a-SiO2 (4.1 OH/nm²), reaction C2H6ClSi* + H2 → C2H7ClSi + H* at a full inhibitor layer of dichlorodimethylsilane (bound by SiMe2Cl2 + H* → SiC2H6Cl* + HCl; 2.8 per nm²), 1.45 nm² supercell, gas pressure 10 Pa / transition-state theory on optB88-vdW//r²SCAN+rVV10 (remark: r2SCAN+rVV10 missed its lab check on layers' densities and losses; one patch of a glass that a learned potential made; the slab has a lower form) / Arrhenius activation energy of the reaction from the adsorbed state at 250 °C: 2.58 eV / log10(k/s⁻¹) from the adsorbed state at 250 °C: -15.0 / common logarithm of the rate coefficient for the reverse process (per second) at 250 °C: -2.3 / common logarithm of k_des in s⁻¹ for the volatile product at 250 °C: 12.6 / log10 of the reaction probability per surface collision at 250 °C: -27.5
clean TiN(100), reaction [C4H9S]* + TiBr4 → Br* + [C4H9S]TiBr3 at a full inhibitor layer of butanethiol (bound by BuSH → C4H9S* + ½ H2; 5.6 per nm²), less one molecule per cell,, 1.78 nm² supercell / optB88-vdW//r²SCAN+rVV10 (remark: not checked against measurements; in the adsorbed product the ligand only bridges to the surface; other bonds change too; the reference layer relaxed to a lower form) / final-state energy with products adsorbed, relative to reactants at infinite separation: -0.31 eV
clean W(110) surface, reaction HfCl4 → HfCl3* + Cl* at a full inhibitor layer of (3-aminopropyl)triethoxysilane (bound by APTES → SiC7H18NO2* + C2H5O*; 1.3 per nm²), less one molecule per cell,, 1.48 nm² supercell / r²SCAN+rVV10 / net Bader charge of the reacting W atom at the TS: 0.09 e / net Bader charge of the reacting Hf atom at the TS: 1.86 e / net Bader charge of the reacting Cl atom at the TS: -0.67 e
amorphous Al2O3 with an OH density of 7.2 per nm², holding the product of O-H* + MoOF4 → O-MoOF3* + HF, reaction MoOF3* + H2 → MoHF3(OH)*, 1.11 nm² supercell / HSE06-D3(BJ)//r²SCAN+rVV10 (remark: not checked against measurements; a lower path may exist; one patch of a glass that a learned potential made; the slab has a lower form) / E_a from the adsorbed state: 2.22 eV / E_TS relative to the separated reactants: 2.11 eV